Simulation summary

Within HSE06 on r2SCAN geometries, interstitial Na at the 90° Shockley partial in Si (Fd-3m) (Burgers vector 1/6⟨112⟩, line along ⟨110⟩, glide plane (111), core structure: glide set, with the single-period reconstruction, one defect per 15.4 Å of line) (remark: not checked against measurements) is found to have a most stable charge state at the dislocation core with the Fermi level at mid-gap of 1 e and an equilibrium charge state q in the bulk for EF = E_VBM + Eg/2 of 1 e. Cadmium on the zinc sublattice at the Te-core 30° Shockley partial dislocation in ZnTe (No. 216) (Burgers vector 1/6⟨112⟩, line along ⟨110⟩, glide plane (111), lowest core structure found, one defect per 17.3 Å of line) was studied in HSE06 on r2SCAN geometries (remark: not checked against measurements), where its most stable charge state at the dislocation core with the Fermi level at mid-gap equals 0.00 e, its equilibrium charge state q in the bulk for EF = E_VBM + Eg/2 equals 0.00 e and its ε(+2/0) − E_VBM,bulk at the core equals 0.69 eV. an extra Ni atom in amorphous SiBCN with 8% H (Fermi level at mid-gap) was studied in PBEsol on r2SCAN geometries (remark: not checked against measurements; the glass is a bond-switching model; the guest binds to a flaw of the glass in some cells), where its preferred charge state equals 0.00 e. an additional tungsten atom in the amorphous HfAl2O5 matrix (Fermi level at mid-gap) was studied in PBEsol on r2SCAN geometries (remark: not checked against measurements; a learned potential made the glass; a higher charge may be more stable), where its preferred charge state equals 4 e. an extra Ni atom in H-free amorphous silicon oxycarbide with 9% C (Fermi level at mid-gap) was studied in DFT (r2SCAN) (remark: not checked against measurements; the glass is a bond-switching model), where its preferred charge state equals 0.00 e. Within r2SCAN+rVV10 on r2SCAN geometries, an additional titanium atom in the amorphous AlN matrix (Fermi level at mid-gap) (remark: not checked against measurements; a learned potential made the glass; an electronic state is unsure) is found to have a preferred charge state of 1 e. Within HSE06 on r2SCAN geometries, interstitial Li at the threading screw (c-type) dislocation in AlN (No. 186) (Burgers vector [0001], line along [0001], lowest core structure found, one defect per 10.0 Å of line) (remark: not checked against measurements) is found to have a most stable charge state at the dislocation core with the Fermi level at mid-gap of 1 e, an equilibrium charge state q in the bulk for EF = E_VBM + Eg/2 of 1 e and an ε(+1/-1) − E_VBM,bulk at the core of 3.23 eV. an extra Ir atom in amorphous Na2Si2O5 (Fermi level at mid-gap) was studied in HSE06 on r2SCAN geometries (remark: not checked against measurements; a learned potential made the glass), where its preferred charge state equals 2 e. Within HSE06 on r2SCAN geometries, one Ni interstitial in carbon-doped oxide (SiCOH) with one in four bridges being CH2 (Fermi level at mid-gap) (remark: not checked against measurements; the glass is a bond-switching model) is found to have a preferred charge state of 1 e. Within DFT (r2SCAN), an extra K atom in amorphous SnO2 (Fermi level at mid-gap) (remark: not checked against measurements; a learned potential made the glass) is found to have a preferred charge state of 1 e. C on an interstitial site at the Shockley partial with a 90° angle between Burgers vector and dislocation line in C (No. 227) (Burgers vector 1/6⟨112⟩, line along ⟨110⟩, glide plane (111), core structure: glide set, with the double-period reconstruction, one defect per 10.1 Å of line) was studied in HSE06 on r2SCAN geometries (remark: not checked against measurements), where its most stable charge state at the dislocation core with the Fermi level at mid-gap equals 0.00 e, its equilibrium charge state q in the bulk for EF = E_VBM + Eg/2 equals 0.00 e, its ε(+1/0) − E_VBM,bulk at the core equals 1.37 eV, its ε(0/-1) − E_VBM,bulk at the core equals 3.31 eV, its ε(-1/-2) − E_VBM,bulk at the core equals 4.53 eV and its +1/0 charge-state transition energy in the bulk crystal, away from the dislocation, referenced to the bulk valence band edge equals 1.13 eV. Within DD-PBE0 on r2SCAN geometries, Zn interstitial in a-SiBCN with 8% H (Fermi level at mid-gap) (remark: not checked against measurements; the glass is a bond-switching model; no lower charge was tried; the guest binds to a flaw of the glass in some cells) is found to have a preferred charge state of 0.00 e.